bare Mo(110) versus amorphous SiO2 with 4.1 OH per nm², initial uptake of tricarbonyl(cycloheptatriene)molybdenum after the inhibitor butylphosphonic acid (100 Pa; a layer with a one-molecule gap in each cell wherever it stays), precursor at 10 Pa by transition-state theory on optB88-vdW//r²SCAN+rVV10 (no better than guessing on published processes) (remark: r2SCAN+rVV10 missed its lab check on sticking probabilities; first steps on ideal surfaces, not a film's selectivity; one patch of a glass that a learned potential made; the slab has a lower form; this approach missed its lab check on selectivity; uptake on Mo(110) may be too low; uptake on SiO2 may be too high) => log10 of the uptake rate ratio of Mo(110) to SiO2 at 150 °C -47.2, log10 of the uptake rate ratio of Mo(110) to SiO2 at 250 °C -38.9